{"compound": "Ba1 Ca1 F4", "space_group": "R3̄m", "system": "+1.5% biaxial (112̄0) strain at constant perpendicular cell length", "method": "PBE", "remark": "doubtful", "m_h* (harmonic average over directions) [m_0]": 3.748}
{"compound": "H1 Li1 Nb2 O6", "space_group": "R3", "system": "under an applied pressure of 6 GPa", "method": "TPSS", "m_h* (harmonic average over directions) [m_0]": 1.633}
{"compound": "As1 Ca1 I1 Sr1", "space_group": "Pmm2", "system": "(001) biaxial strain, ε = +0.5%", "method": "LAK", "m_h* (harmonic average over directions) [m_0]": 0.918}
{"compound": "Ba1 O3 Ti1", "space_group": "Amm2", "method": "RPBE", "m_h* (harmonic average over directions) [m_0]": 1.481}
{"compound": "Ge2 N4 Si1", "space_group": "Cc", "system": "(001) biaxial strain, ε = -1.5%", "method": "PBE+D3(BJ)", "remark": "doubtful", "m_h* (harmonic average over directions) [m_0]": 1.374}
{"compound": "Hf2 O10 Zr3", "space_group": "I4/mmm", "system": "-1.5% biaxial (001) strain at constant perpendicular cell length", "method": "PBE", "m_h* (harmonic average over directions) [m_0]": 0.743, "strain energy E_s [meV atom⁻¹]": 10.68, "mean in-plane stress σ_∥ (positive = tensile) [GPa]": -10.14}
{"compound": "InGaAlP3", "space_group": "P3m1", "method": "LDA", "m_h* (harmonic average over directions) [m_0]": 0.236}
{"compound": "thortveitite (Sc₂Si₂O₇)", "space_group": "C2/m", "system": "(001) biaxial strain, ε = +3%", "method": "PBE", "m_h* (harmonic average over directions) [m_0]": 2.050, "strain energy E_s [meV atom⁻¹]": 14.29, "mean in-plane stress σ_∥ (positive = tensile) [GPa]": 6.446}
{"compound": "O2 Sn1 Zn1", "space_group": "P4mm", "system": "under an applied pressure of 3 GPa", "method": "r2SCAN+rVV10", "m_h* (harmonic average over directions) [m_0]": 0.648}
{"compound": "Al2 N4 Sc1 Y1", "space_group": "Pmm2", "method": "r2SCAN+rVV10", "m_h* (harmonic average over directions) [m_0]": 0.424}
{"compound": "Ge1 S1 Se1", "space_group": "Pc", "method": "PBE", "m_h* (harmonic average over directions) [m_0]": 0.533}
{"compound": "S1 Se1 Sn2", "space_group": "Amm2", "method": "r2SCAN+rVV10", "m_h* (harmonic average over directions) [m_0]": 0.106}